Sr3PtPd8 [C2/m] by OFR2 => DOS within ~0.4 eV of EF 0.636 states/eV per atom
Ba2CdPoO6 [Fm-3m], P substituting for Po, 1 in 4 by TASK => computed largest gap near EF 2.285 eV, computed energy separation between the highest filled and lowest empty states 0.000 eV
(100) Cd3Zn2S2Te3 surface [Imm2], 8.6 Å film by HISS => E_vac − E_VBM 5.87 eV
Sr4Si3GeF4 [Pm] by DFT-HSE06 => crystal density 3.966 g/cm3, average nearest-neighbor distance 2.482 Å, a 6.953 Å, b 4.013 Å, cell length c 9.054 Å, ∠(a, c) of the conventional cell 104.8 °
IrIn2O6 [Pnnm], (001) surface, 13.1 Å film by DFT-HSE06 => workfunction 5.22 eV
YScSe2 [R3m], neutral Y vacancy, 28-atom cell, from the pure elements by DFT-HSE06 (remark: doubtful: it includes the strain energy of another functional's geometry) => formation energy E_f 1.43 eV
Rb2Cd2OSe2 [C2/m] by MACE-MPA-0 (machine-learned potential) => lowest zone-center optical phonon frequency (negative if imaginary) 51.65 cm-1
(11-20) Ca3SeC3 surface [P-6m2], 6.1 Å film by DFT-HSE06 => computed band gap 0.88 eV